DFT results

Formula, Space group, Functional, Remark, Result
Ti4CoNiAl5, Pm, r2SCAN, -, ρ 4.382 g cm⁻³; average nearest-neighbor distance 2.506 Å; lattice parameter along the a axis 6.799 Å; b 2.969 Å; length of lattice vector c 8.360 Å; β (conventional cell) 94.39 deg
MgHg4S3Se2, F222, HSE06, -, ρ 6.703 g cm⁻³; average nearest-neighbor distance 2.573 Å; mean nearest-neighbour (NN) distance of mercury for a coordination number of 4 2.597 Å
Ta2RuNi5, Cmmm, r2SCAN, -, ρ 12.61 g cm⁻³; average nearest-neighbor distance 2.573 Å; lattice parameter along the a axis 7.310 Å; b 7.500 Å; length of lattice vector c 3.634 Å; mean nearest-neighbour (NN) distance of nickel for a coordination number of 12 2.599 Å
Ca4Ru4B3C, I4mm, r2SCAN, -, ρ 4.019 g cm⁻³; average nearest-neighbor distance 2.352 Å; lattice parameter along the a axis 5.598 Å; length of lattice vector c 16.06 Å; mean nearest-neighbour (NN) distance of boron for a coordination number of 4 2.102 Å; mean nearest-neighbour (NN) distance of carbon for a coordination number of 4 2.019 Å
Ca2CdHgGe2, P-4m2, r2SCAN, -, ρ 6.249 g cm⁻³; average nearest-neighbor distance 2.940 Å; mean nearest-neighbour (NN) distance of mercury for a coordination number of 12 3.092 Å; mean nearest-neighbour (NN) distance of cadmium for a coordination number of 12 3.092 Å
MnSiGe, Fmm2, PBEsol, -, ρ 6.926 g cm⁻³; average nearest-neighbor distance 2.460 Å; mean nearest-neighbour (NN) distance of silicon for a coordination number of 10 2.549 Å; mean nearest-neighbour (NN) distance of germanium for a coordination number of 10 2.557 Å
Hf2TeSeH2I2, Pm, HSE06+D3, -, ρ 7.887 g cm⁻³; average nearest-neighbor distance 2.469 Å; mean nearest-neighbour (NN) distance of tellurium for a coordination number of 6 2.883 Å; mean nearest-neighbour (NN) distance of selenium for a coordination number of 6 2.719 Å
CrFe4Al6, Immm, PBEsol, -, ρ 5.128 g cm⁻³; average nearest-neighbor distance 2.453 Å; lattice parameter along the a axis 4.012 Å; b 5.852 Å; length of lattice vector c 12.06 Å; mean nearest-neighbour (NN) distance of iron for a coordination number of 8 2.480 Å
RuOsPO5, C2/c, r2SCAN, -, ρ 7.208 g cm⁻³; average nearest-neighbor distance 1.736 Å; lattice parameter along the a axis 7.646 Å; b 7.646 Å; length of lattice vector c 7.390 Å; β (conventional cell) 120.9 deg
TaVPt2, C2/m, r2SCAN, -, ρ 17.03 g cm⁻³; average nearest-neighbor distance 2.667 Å; lattice parameter along the a axis 9.079 Å; b 5.453 Å; length of lattice vector c 6.676 Å; β (conventional cell) 132.8 deg
Cu2TaNb3Sb6, Fmm2, r2SCAN, -, ρ 9.209 g cm⁻³; average nearest-neighbor distance 2.791 Å; lattice parameter along the a axis 7.516 Å; b 7.538 Å; length of lattice vector c 16.77 Å; mean nearest-neighbour (NN) distance of niobium for a coordination number of 9 2.881 Å
Zr12AlIn5N6, P-62m, r2SCAN, -, ρ 7.117 g cm⁻³; average nearest-neighbor distance 2.478 Å; lattice parameter along the a axis 5.681 Å; length of lattice vector c 14.86 Å; mean nearest-neighbour (NN) distance of indium for a coordination number of 12 3.193 Å; mean nearest-neighbour (NN) distance of aluminum for a coordination number of 12 3.173 Å
HfTiVSi2Ge, Pmmn, PBEsol, -, ρ 7.512 g cm⁻³; average nearest-neighbor distance 2.559 Å; lattice parameter along the a axis 3.637 Å; b 4.401 Å; length of lattice vector c 11.22 Å; mean nearest-neighbour (NN) distance of titanium for a coordination number of 12 2.826 Å
Mg2AlGaTe2Se3, C2/m, rev-vdW-DF2, -, ρ 4.551 g cm⁻³; average nearest-neighbor distance 2.609 Å; lattice parameter along the a axis 34.02 Å; b 4.028 Å; length of lattice vector c 6.933 Å; β (conventional cell) 101.7 deg
Ba3SrPt8Ge2Sb6, Fmm2, r2SCAN, -, ρ 10.50 g cm⁻³; average nearest-neighbor distance 2.832 Å; lattice parameter along the a axis 9.387 Å; b 9.399 Å; length of lattice vector c 21.05 Å; mean nearest-neighbour (NN) distance of barium for a coordination number of 18 3.604 Å
Mn3Al3SiGe2, Fmm2, r2SCAN, -, ρ 6.208 g cm⁻³; average nearest-neighbor distance 2.471 Å; lattice parameter along the a axis 4.333 Å; b 13.00 Å; length of lattice vector c 7.961 Å; mean nearest-neighbour (NN) distance of silicon for a coordination number of 14 2.702 Å
SrMgAl3Si, P3m1, r2SCAN, -, ρ 2.842 g cm⁻³; average nearest-neighbor distance 2.808 Å; lattice parameter along the a axis 4.567 Å; length of lattice vector c 7.145 Å; mean nearest-neighbour (NN) distance of silicon for a coordination number of 7 2.806 Å; mean nearest-neighbour (NN) distance of aluminum for a coordination number of 7 2.790 Å
C7NH3Se, P1, r2SCAN+D3(BJ), -, ρ 2.122 g cm⁻³; average nearest-neighbor distance 1.259 Å; mean nearest-neighbour (NN) distance of selenium for a coordination number of 2 1.891 Å
Ni5SiSeS, Cmcm, r2SCAN+D3(BJ), -, ρ 6.741 g cm⁻³; average nearest-neighbor distance 2.262 Å; lattice parameter along the a axis 4.966 Å; b 17.29 Å; length of lattice vector c 4.966 Å; mean nearest-neighbour (NN) distance of selenium for a coordination number of 4 2.316 Å
TiCr3CuTe8, R3m, r2SCAN, -, ρ 6.211 g cm⁻³; average nearest-neighbor distance 2.640 Å; lattice parameter along the a axis 7.953 Å; length of lattice vector c 18.86 Å; mean nearest-neighbour (NN) distance of titanium for a coordination number of 6 2.776 Å; mean nearest-neighbour (NN) distance of chromium for a coordination number of 6 2.738 Å
MgZnPt6, Fm-3m, r2SCAN, -, ρ 17.48 g cm⁻³; average nearest-neighbor distance 2.766 Å; lattice parameter along the a axis 7.823 Å; mean nearest-neighbour (NN) distance of magnesium for a coordination number of 12 2.766 Å; mean nearest-neighbour (NN) distance of zinc for a coordination number of 12 2.766 Å
Mn3Fe2Co3, Pmm2, PBEsol, doubtful, ρ 9.366 g cm⁻³; average nearest-neighbor distance 2.394 Å; lattice parameter along the a axis 2.431 Å; b 3.884 Å; length of lattice vector c 8.512 Å; mean nearest-neighbour (NN) distance of iron for a coordination number of 12 2.422 Å
MoWVSnS8, Cm, r2SCAN+D3(BJ), -, ρ 5.153 g cm⁻³; average nearest-neighbor distance 2.416 Å; lattice parameter along the a axis 25.06 Å; b 3.268 Å; length of lattice vector c 5.705 Å; β (conventional cell) 103.1 deg
Cu4LaSb3O4S2Se2, I4mm, HSE06, -, ρ 6.705 g cm⁻³; average nearest-neighbor distance 2.316 Å; lattice parameter along the a axis 5.419 Å; length of lattice vector c 17.62 Å; mean nearest-neighbour (NN) distance of antimony for a coordination number of 4 2.211 Å; mean nearest-neighbour (NN) distance of lanthanum for a coordination number of 4 2.494 Å
K2LiBP2, C2/m, PBEsol, -, ρ 1.834 g cm⁻³; average nearest-neighbor distance 2.346 Å; lattice parameter along the a axis 11.78 Å; b 4.792 Å; length of lattice vector c 11.63 Å; β (conventional cell) 119.4 deg
ZrTaW4, P63mc, r2SCAN, -, ρ 15.56 g cm⁻³; average nearest-neighbor distance 2.788 Å; lattice parameter along the a axis 5.345 Å; length of lattice vector c 8.692 Å; mean nearest-neighbour (NN) distance of tantalum for a coordination number of 16 3.162 Å; mean nearest-neighbour (NN) distance of zirconium for a coordination number of 16 3.162 Å
La2Fe2SiGe3, Pm, r2SCAN, -, ρ 7.011 g cm⁻³; average nearest-neighbor distance 2.503 Å; mean nearest-neighbour (NN) distance of silicon for a coordination number of 3 2.333 Å; mean nearest-neighbour (NN) distance of germanium for a coordination number of 3 2.513 Å
Ba2CP2Br2, C2/m, r2SCAN, -, ρ 3.603 g cm⁻³; average nearest-neighbor distance 2.520 Å; lattice parameter along the a axis 9.343 Å; b 5.585 Å; length of lattice vector c 9.259 Å; β (conventional cell) 104.0 deg
Mg2Y2Pd8SnPb3, Cm, r2SCAN, -, ρ 10.03 g cm⁻³; average nearest-neighbor distance 2.782 Å; lattice parameter along the a axis 15.84 Å; b 4.715 Å; length of lattice vector c 8.187 Å; β (conventional cell) 100.1 deg
MgBe5NiO8, Immm, HSE06, -, ρ 4.010 g cm⁻³; average nearest-neighbor distance 1.832 Å; lattice parameter along the a axis 5.251 Å; b 5.362 Å; length of lattice vector c 7.532 Å; mean nearest-neighbour (NN) distance of magnesium for a coordination number of 6 1.958 Å
Cu3Ni3Sb2, Fmmm, r2SCAN, -, ρ 9.468 g cm⁻³; average nearest-neighbor distance 2.622 Å; lattice parameter along the a axis 7.287 Å; b 7.545 Å; length of lattice vector c 7.786 Å; mean nearest-neighbour (NN) distance of nickel for a coordination number of 12 2.666 Å
Ca2Cu3Al, P63/mmc, r2SCAN, -, ρ 4.563 g cm⁻³; average nearest-neighbor distance 2.772 Å; lattice parameter along the a axis 5.426 Å; length of lattice vector c 8.499 Å; mean nearest-neighbour (NN) distance of copper for a coordination number of 12 2.908 Å